First-principles data

* HoCoB<sub>5</sub>O<sub>10</sub> [P2<sub>1</sub>/c, no. 14]: r2SCAN+U electron density-of-states effective mass 27 mₑ, conduction band effective density of states N<sub>c</sub> at 300 K 3.5e+21 per cm³, energy of the next same-spin conduction band above the lowest conduction band 0.00 eV, energy distance to the bottom of the conduction band of opposite spin 2.08 eV, hole effective mass 46 mₑ, hole DOS mass m<sub>dh</sub> 18 mₑ
* NaInZrBr<sub>6</sub> [P-31c, no. 163]: r2SCAN+rVV10 electron density-of-states effective mass 2.5 mₑ, conduction band effective density of states N<sub>c</sub> at 300 K 9.9e+19 per cm³, energy separation to the next conduction band 0.13 eV, hole effective mass 0.65 mₑ, hole DOS mass m<sub>dh</sub> 0.62 mₑ, effective valence band density of states (300 K) 1.2e+19 per cm³